Simulation summary

We ran LAK on In2ZrBr6 (R-3) and found that its electron effective mass m* is 1.85 m0.

When SnMg3O4 (R-3m) is calculated with PBEsol+U, the calculated band gap Eg is 0.52 eV.

We ran PBEsol+DMFT on Au12 Cr2 Mo1 (I4/m) and found that its largest lasting magnetic moment of any d shell in the paramagnetic regime is 4.356 μ_B and its maximum instantaneous local moment of a d shell is 4.436 μ_B.

We ran HSE06 hybrid DFT on Hf4Ta4MnFe7 (P-43m) and found that its density of states within about 0.4 eV of the Fermi energy is 0.355 states/eV per atom, its near-EF spin polarization is 41.95 % and its largest local magnetic moment (spin contribution) is 1.742 μ_B.

We ran r2SCAN meta-GGA on Fe2 Mn5 Ni7 (P4/mmm) ((001) in-plane biaxial strain of +1.2%) and found that its magnetic moment per atom is 2.26 Bohr magnetons per atom.

When Al1 C2 Cr2 Ti1 (P63/mmc) (+1% [0001] uniaxial strain) is calculated with DFT (PBEsol), the density of states within about 0.4 eV of the Fermi energy is 0.675 states/eV per atom, the near-EF spin polarization is 13.56 %, the largest local magnetic moment (spin contribution) is 0.611 μ_B, the E_strained − E_unstrained is 1.084 meV atom⁻¹ and the axial stress under uniaxial loading (tensile positive) is 3.041 GPa.

When P2Se3 (P-3m1) is calculated with DFT-LDA, the VRH shear modulus G is 23.52 GPa, the Young's modulus (Voigt–Reuss–Hill average) is 60.74 GPa, the elastic stiffness coefficient c11 is 136.4 GPa, the elastic stiffness coefficient c12 is 37.93 GPa, the elastic stiffness coefficient c13 is 20.05 GPa and the elastic stiffness coefficient c33 is 55.27 GPa.

When Na2 Sn1 Te3 (Cmc21) is calculated with DFT (PBEsol), the calculated lowest direct bandgap is 0.973 eV.